First-principles data

Compound & Symmetry & Case & Functional & Remark & Isotropic hyperfine parameter a for zirconium-91 [MHz] \\
\hline
monoclinic ZrO2 & P21/c & Nb on Zr's site next to Si on Zr's site, charge 0, spin 1/2, about C1 symmetry, nucleus: Zr with 7 O at 2.03 to 2.36 Å, 3.5 Å from the atom with the most spin & PBEsol on HSE06 geometries & hardly checked against measurements for such a metal; the isotropic part is numerically unsure by about 3 MHz; the isotropic part lacks core polarization & -6.70 \\
HfZrO₄ (HZO) & Pc, no. 7 & defect pair of a N substitutional on O and a N substitutional on O, polar orthorhombic phase, Hf and Zr in alternate (001) planes, charge +1, spin 1/2, on the O site with 1 Hf and 2 Zr at a mean 2.11 Å and the O site with 1 Hf and 2 Zr at a mean 2.11 Å, about C1 symmetry, nucleus: Zr with 5 O at 2.05 to 2.22 Å and 2 N at 2.06 to 2.20 Å, 2.06 Å from the atom with the most spin & PBEsol on HSE06 geometries & the isotropic part is numerically unsure by about 3 MHz; the isotropic part lacks core polarization & 8.32 \\